Computed values

WC predicts that Nb<sub>3</sub>Cr<sub>2</sub> [P4/mmm] (remark: doubtful: it includes the strain energy of another functional's geometry) has a formation energy per atom of 0.07 eV/atom.
optB86b-vdW predicts that Sr4CoAg3 [R-3m] (remark: not the ground state; doubtful: it includes the strain energy of another functional's geometry) has a formation energy per atom of -0.03 eV/atom.
rev-vdW-DF2 gives SrAg<sub>2</sub>SeTe [P3m1] (ε<sub>biax</sub> = +3% in the (10-10) plane) a strain energy E<sub>s</sub> of 10.03 meV atom⁻¹ and a half-trace of the in-plane stress tensor (compression negative) of 1.906 GPa.
r2SCAN meta-GGA predicts that wurtzite ZnSe [P63mc] (started as wurtzite) has an energy relative to the P63mc (form 1) phase of 3.06 meV atom⁻¹.
r2SCAN meta-GGA predicts that Cd<sub>3</sub>Se<sub>2</sub>Te [P31m] has a computed lowest direct band-gap energy E<sub>dir</sub> of 0.884 eV.
HSE06 hybrid DFT gives orthorhombic LaTaO<sub>4</sub> a computed lowest direct band-gap energy E<sub>dir</sub> of 4.954 eV.
HSE06 hybrid DFT predicts that Ti3IrPt2Si3 [P3m1] (remark: doubtful: the average over energy may be far from the value at the Fermi level itself, and can even change the other way) has a density of states N(E) averaged over approximately E<sub>F</sub> ± 0.2 eV of 0.365 states/eV per atom.
MACE-MPA-0 (machine-learned potential) predicts that Ru<sub>3</sub>Ge<sub>4</sub> [C2/m] has a K<sub>0</sub> of 158 GPa.
GLLB-SC predicts that C<sub>5</sub>N<sub>4</sub> [R3c] (under an applied pressure of 2 GPa) has an electron band mass of 2.11 m₀.
GW (G0W0 from r2SCAN) gives a two-dimensional structure of InI<sub>3</sub> a computed lowest direct band-gap energy E<sub>dir</sub> of 4.253 eV.
DFT-LDA predicts that Cr<sub>2</sub>AlInSe<sub>6</sub> [Cm] (collinear AFM, moments changing sign from one (001) plane to the next) has a maximum atom-resolved spin moment of 2.992 μ_B.
PBEsol+DMFT gives MnCr<sub>2</sub>SiSe<sub>6</sub> [R3] ((0001)-plane biaxial strain: +2%, cell clamped out of plane) a computed band gap E<sub>g</sub> of 0.35 eV.
DFT (PBEsol) gives Mo<sub>3</sub>Co<sub>3</sub>Ag [R3m] (under an applied pressure of 8 GPa) a density of states N(E) averaged over approximately E<sub>F</sub> ± 0.2 eV of 1.056 states/eV per atom, a spin polarization near the Fermi level of -2.52 % and a maximum atom-resolved spin moment of 0.729 μ_B.
r2SCAN meta-GGA gives Sr<sub>2</sub>UNiO<sub>6</sub> [Fm-3m] a formation energy per atom of -2.91 eV/atom.
DFT (PBEsol) predicts that Fe<sub>5</sub>CoPd<sub>3</sub>Pt [Pmm2] has a computed band gap E<sub>g</sub> of 0.00 eV.
mTASK gives Ba<sub>2</sub>TlVO<sub>6</sub> [R-3] (in the unit cell of Ba<sub>2</sub>TlNbO<sub>6</sub>) a computed band gap E<sub>g</sub> of 1.35 eV.
r2SCAN meta-GGA gives C3H12AlN [R3m] (+2.4% biaxial strain in the (11-20) plane) a computed band gap E<sub>g</sub> of 5.79 eV.
r2SCAN meta-GGA gives RbMgSb [P4/nmm] a Debye temperature Θ<sub>D</sub> from the average sound velocity of 196.0 K.
r2SCAN meta-GGA predicts that Ag<sub>2</sub>CdSiS<sub>2</sub>Se<sub>2</sub> [C2] (ε<sub>biax</sub> = -1.6% in the (001) plane) has an average volume per atom of 23.5 Å3/atom.
DD-PBE0 predicts that C8H32B6CrO2 [P21/c] (remark: not the ground state; doubtful: the run may have ended in a false, metastable or unconverged electronic or spin state) has a computed band gap E<sub>g</sub> of 5.35 eV.
HSE06 hybrid DFT gives Ba2Ni3PtP8 [P-4m2] a computed band gap E<sub>g</sub> of 0.00 eV.
SevenNet-0 (machine-learned potential) predicts that Ti5Nb [Amm2] (-1% uniaxial strain along [001]) (remark: doubtful) has a strain energy E<sub>s</sub> of 0.153 meV atom⁻¹ and a uniaxial normal stress (compression negative) of -0.283 GPa.
PET-OMat-S (machine-learned potential) predicts that Ni<sub>6</sub>PtPd [Fm-3m] has a formation energy per atom of -0.03 eV/atom.
vdW-DF-cx predicts that TlGaF<sub>6</sub> [R-3] has a formation energy per atom of -2.21 eV/atom.
r2SCAN meta-GGA gives RbCsSc<sub>2</sub>S<sub>4</sub> [P-6m2] a formation energy per atom of -1.99 eV/atom.
r2SCAN meta-GGA gives Zr<sub>4</sub>NbCN<sub>4</sub> [R3m] an a of 3.243 angstrom, a lattice parameter c of 39.47 angstrom, a calculated density of 7.288 g/cm³, an average distance from each atom to its closest neighbor of 2.275 angstrom, a minimum first-shell distance around Zr of 2.266 angstrom and a maximum distance from Zr to its first-shell neighbors of 2.331 angstrom.
DFT (PBEsol) gives Sn3HfS3Se5 [P3m1] (+2% biaxial strain in the (0001) plane) a strong-absorption onset (α = 10 μm⁻¹) of 1.643 eV, a power reflection coefficient at 589 nm of 36.88 %, an index of refraction at 589 nm of 3.803, an extinction coefficient at 589 nm of 1.015, an index of refraction at 193 nm of 1.466 and an extinction coefficient at 193 nm of 2.463.
SevenNet-l3i5 (machine-learned potential) gives Ta2MoPd9 [P4/mmm] a G<sub>H</sub> of 53.11 GPa, a Hill-averaged Young's modulus of 145.5 GPa, an elastic constant C<sub>11</sub> of 255.3 GPa, an elastic constant C<sub>12</sub> of 162.1 GPa, an elastic constant C<sub>13</sub> of 154.2 GPa and an elastic constant C<sub>33</sub> of 233.1 GPa.
RPA@r2SCAN predicts that TaMoCN [P6<sub>3</sub>mc] (ordered P3m1 structure with 25% unlike-atom pairs) (remark: doubtful: a label or description may not fit the structure that was computed) has an energy measured from that of the P3m1 ordering with an unlike-pair fraction of 12% of 23.22 meV atom⁻¹.
optPBE-vdW gives Ta2Nb3Te4 [Cm] a computed band gap E<sub>g</sub> of 0.00 eV.
HSE06 hybrid DFT gives Ti<sub>5</sub>IrGa<sub>2</sub> [I4/mmm] a formation energy per atom of -0.54 eV/atom.
r2SCAN meta-GGA predicts that Ti<sub>2</sub>TaVGe<sub>2</sub> [Immm] has a density of states N(E) averaged over approximately E<sub>F</sub> ± 0.2 eV of 0.502 states/eV per atom.